According to r²SCAN, InIr5Mg2B2 (P4/mbm) has a ρλ along the worst axis of 23.4 ×10⁻¹⁶ Ω m².
According to r²SCAN, In3MoTi4 (P4/mmm) has a titanium 3d density of states at the Fermi energy per eV per titanium atom of 0.87, a molybdenum 4d density of states at the Fermi energy per eV per molybdenum atom of 0.40, an indium 5s density of states at the Fermi energy per eV per indium atom of 0.010 and an indium 5p density of states at the Fermi energy per eV per indium atom of 0.14.
According to r²SCAN+rVV10, NpY3Cs4Se8 (R-3m) has a m_h* (ab plane) of 1.8 m₀ and a m*_h,∥c of 6.2 m₀.
At the r²SCAN+rVV10 level, SnTlS3 (P-1) shows a calculated electronic band gap of 1.38 eV.
At the r²SCAN level, La2Cu2AsO2Se (P4mm) shows a Se-site V_zz of -5.32 ×10²¹ V/m² and a selenium electric field gradient (EFG) asymmetry parameter of 0.00.
According to r²SCAN, Al2CuPt2CrTi2 (P-4m2) has a shear modulus of elasticity of 86.7 GPa, an elastic modulus of 225 GPa, a Poisson's ratio (μ) of 0.30, a theoretical density of 9.65 g/cc, a B of 186 GPa and a Ranganathan–Ostoja-Starzewski anisotropy index of 0.44.
At the r²SCAN level, scheelite-type lithium yttrium double molybdate (I-4) shows a NN Mo–O separation of 1.78 Å, a NN Y–O separation of 2.35 Å and a NN Li–O separation of 2.39 Å.
At the r²SCAN+rVV10 level, AgLa2Te4 (P21/m) shows a ħω_p of 3.10 eV, a Fermi-surface rms average of v_F of 10.4 ×10⁵ m/s, a resistivity–mean free path product (ρλ) of 57.2 ×10⁻¹⁶ Ω m², a minimum plasma frequency of 0.68 eV, a largest principal plasma frequency of 5.27 eV and a resistivity × MFP along the best axis of 21.2 ×10⁻¹⁶ Ω m².
At the r²SCAN+rVV10 shifted to the HSE06 gap level, PaS2Br2 (C2/m) shows a calculated absorption onset energy minus bandgap of 0.03 eV, a photon energy at which the direct absorption coefficient reaches 10 μm⁻¹ of 2.14 eV and a theoretical maximum power conversion efficiency of a 0.5 μm thick solar cell from direct absorption of 24.4 %.
According to r²SCAN, BaSrAuGe3 (Fmmm) has a mean net atomic charge of Ba from Bader analysis of 1.25 e, a mean net atomic charge of Sr from Bader analysis of 1.45 e, a mean net atomic charge of Au from Bader analysis of -1.00 e and a mean net atomic charge of Ge from Bader analysis of -0.57 e.
At the r²SCAN level, Ti2PdPtZn4 (P-4m2) shows an ε_2^inter(3 eV) of 14 and an ε_2^inter(5 eV) of 12.
At the r²SCAN level, AuCaAs (P63/mmc) shows an ε_2^inter(0.5 eV) of 8.4, an ε_2^inter(0.75 eV) of 10, an ε_2^inter(1 eV) of 10, an ε_2^inter(1.25 eV) of 8.3, an ε_2^inter(1.5 eV) of 6.4 and an ε_2^inter(2 eV) of 20.
At the r²SCAN level, HfVB3 (Cmcm) shows an ε_1 at 633 nm of 2.4 and an imaginary permittivity ε″ at 633 nm of 21.
At the r²SCAN level, Cs2AmNb2O7 (Cmcm) shows a g(E_F) of 0.25 per eV per atom.
At the r²SCAN level, C1b SnPtMn shows a bare intraband plasma frequency ħω_p of 6.36 eV, a lowest plasmon energy ħω_pl of 1.98 eV, a transparency bandwidth above the plasmon resonance of 0.00 eV, a −ε_1/ε_2 at 633 nm of 0.11, a solar energy absorption of an opaque layer of 38 % and a visible transmittance T_vis at a film thickness of 10 nm of 49 %.
According to r²SCAN, TaGeSi (P4/nmm) has a g(E_F) of 0.41 per eV per atom.
According to r²SCAN, Ag2Sc (Cmcm) has a ħω_p of 4.48 eV, a Fermi-surface rms average of v_F of 5.38 ×10⁵ m/s, a resistivity–mean free path product (ρλ) of 14.0 ×10⁻¹⁶ Ω m², a minimum plasma frequency of 3.82 eV, a largest principal plasma frequency of 4.90 eV and a resistivity × MFP along the best axis of 11.1 ×10⁻¹⁶ Ω m².
At the r²SCAN level, LiSmS2 (R-3m) shows a mean atoms-in-molecules (AIM) basin volume for Li of 4.0 Å^3, a mean atoms-in-molecules (AIM) basin volume for Sm of 17.4 Å^3 and a mean atoms-in-molecules (AIM) basin volume for S of 32.2 Å^3.
At the r²SCAN level, C15H16ClN3O4 (P-1) shows a r2SCAN E_g w/o SOC of 2.81 eV.
According to r²SCAN, Mn2LaP2 (I4/mmm) has a mean net atomic charge of La from Bader analysis of 1.52 e, a mean net atomic charge of Mn from Bader analysis of 0.73 e and a mean net atomic charge of P from Bader analysis of -1.49 e.
At the r²SCAN level, CuMg14Y (Amm2) shows an Y-site V_zz of 3.51 ×10²¹ V/m², an yttrium electric field gradient (EFG) asymmetry parameter of 0.31, a Cu-site V_zz of -2.07 ×10²¹ V/m², a copper electric field gradient (EFG) asymmetry parameter of 0.09, a magnitude of e²qQ/h at the Cu site of 11.0 MHz and a Cu NQR frequency ν_NQR (highest line) of 5.51 MHz.
According to r²SCAN+rVV10, Ta2CTeSe (P3m1) (remark: metallic, and in good metals electrons carry most of the heat) has a bulk-to-shear modulus ratio of 1.39, a longitudinal sound velocity of 3.59 km s⁻¹, a transverse acoustic velocity of 2.18 km s⁻¹, a Debye velocity of 2.41 km s⁻¹, a Debye temperature of 271 K and a minimal lattice thermal conductivity (k_min) of 0.63 W m⁻¹ K⁻¹.
At the r²SCAN level, Ga3La2Si2 (C2/m) shows a formation energy from the elements of -0.54 eV atom⁻¹.
According to r²SCAN, Cu3Pd2La (Cmmm) has a ħω_p of 4.53 eV, a Fermi-surface rms average of v_F of 6.39 ×10⁵ m/s, a resistivity–mean free path product (ρλ) of 16.0 ×10⁻¹⁶ Ω m², a minimum plasma frequency of 3.27 eV, a largest principal plasma frequency of 6.01 eV and a resistivity × MFP along the best axis of 9.75 ×10⁻¹⁶ Ω m².